r2SCAN+rVV10 predicts that KTlB$_{2}$Br$_{8}$ (R$\bar{3}$, #148) has a 3p-projected electron count per K site in the occupied bands of 6.0, a mean energy of the filled potassium 3p states measured from the valence band edge of -12.25 eV, a 6s-projected electron count per Tl site in the occupied bands of 2.0, a mean energy of the filled thallium 6s states measured from the valence band edge of -3.08 eV, a 6p-projected electron count per Tl site in the occupied bands of 0.7 and a 2p-projected electron count per B site in the occupied bands of 2.2.

DFT-r2SCAN gives SbO(PO$_{4}$) (C2/c, #15) a 2p-projected electron count per O site in the occupied bands of 5.0 and a mean energy of the filled oxygen 2p states measured from the valence band edge of -2.59 eV.

r2SCAN+rVV10 gives Be(NH3)4Cl2 (Pna21) a 2p-projected electron count per N site in the occupied bands of 4.3, a mean energy of the filled nitrogen 2p states measured from the valence band edge of -4.91 eV, a 1s-projected electron count per H site in the occupied bands of 0.5, a mean energy of the filled hydrogen 1s states measured from the valence band edge of -5.92 eV, a 3p-projected electron count per Cl site in the occupied bands of 5.7 and a mean energy of the filled chlorine 3p states measured from the valence band edge of -0.25 eV.

DFT-r2SCAN predicts that Sr3La3Si4 (Amm2) has a 5d-projected electron count per La site in the occupied bands of 2.3, an occupied La 5d band centre relative to E$_{F}$ of -1.40 eV, a 4f-projected electron count per La site in the occupied bands of 0.1, an occupied La 4f band centre relative to E$_{F}$ of -1.02 eV, a 3p-projected electron count per Si site in the occupied bands of 3.3 and an occupied Si 3p band centre relative to E$_{F}$ of -1.71 eV.

r2SCAN+rVV10 predicts that Tl2Zn3Cl8 (C2/m) has a 6s-projected electron count per Tl site in the occupied bands of 2.0, a mean energy of the filled thallium 6s states measured from the valence band edge of -2.77 eV, a 6p-projected electron count per Tl site in the occupied bands of 0.7, a 3d-projected electron count per Zn site in the occupied bands of 10, a mean energy of the filled zinc 3d states measured from the valence band edge of -5.39 eV and a 3p-projected electron count per Cl site in the occupied bands of 5.6.

DFT-r2SCAN predicts that UPt$_{4}$Au (F$\bar{4}$3m, #216) has a 5d-projected electron count per Au site in the occupied bands of 9.7 and an occupied Au 5d band centre relative to E$_{F}$ of -3.98 eV.

DFT-r2SCAN predicts that Sc$_{5}$ZrAu$_{6}$ (Immm, #71) has a 3d-projected electron count per Sc site in the occupied bands of 1.9, an occupied Sc 3d band centre relative to E$_{F}$ of -2.39 eV, a 4d-projected electron count per Zr site in the occupied bands of 3.2, an occupied Zr 4d band centre relative to E$_{F}$ of -1.85 eV, a 5d-projected electron count per Au site in the occupied bands of 9.6 and an occupied Au 5d band centre relative to E$_{F}$ of -5.17 eV.

DFT-r2SCAN predicts that Fe5Co (P-1) has a 3d-projected electron count per Fe site in the occupied bands of 6.8, an occupied Fe 3d band centre relative to E$_{F}$ of -2.36 eV, a 3d-projected electron count per Co site in the occupied bands of 7.7 and an occupied Co 3d band centre relative to E$_{F}$ of -2.67 eV.

r2SCAN+rVV10 gives C$_{9}$H$_{16}$ClNO$_{5}$ (P$\bar{1}$, #2) a 2p-projected electron count per C site in the occupied bands of 2.7, a mean energy of the filled carbon 2p states measured from the valence band edge of -4.99 eV, a 1s-projected electron count per H site in the occupied bands of 0.5, a mean energy of the filled hydrogen 1s states measured from the valence band edge of -6.63 eV, a 2p-projected electron count per O site in the occupied bands of 4.8 and a mean energy of the filled oxygen 2p states measured from the valence band edge of -4.62 eV.

DFT-r2SCAN predicts that ordered Ba$_{0.75}$Sr$_{0.25}$Al$_{2}$ (R3m, #160) has a 5p-projected electron count per Ba site in the occupied bands of 5.9, an occupied Ba 5p band centre relative to E$_{F}$ of -13.55 eV, a 3p-projected electron count per Al site in the occupied bands of 2.5 and an occupied Al 3p band centre relative to E$_{F}$ of -2.34 eV.

r2SCAN+U gives KCr$_{5}$O$_{8}$ (C2/m, #12) a 3p-projected electron count per K site in the occupied bands of 6.0, a mean energy of the filled potassium 3p states measured from the valence band edge of -12.83 eV, a 3d-projected electron count per Cr site in the occupied bands of 4.1, a mean energy of the filled chromium 3d states measured from the valence band edge of -2.46 eV, a 2p-projected electron count per O site in the occupied bands of 5.0 and a mean energy of the filled oxygen 2p states measured from the valence band edge of -3.79 eV.

DFT-r2SCAN gives MnNp$_{2}$N$_{3}$ (Immm, #71) a 2p-projected electron count per N site in the occupied bands of 3.9 and an occupied N 2p band centre relative to E$_{F}$ of -3.93 eV.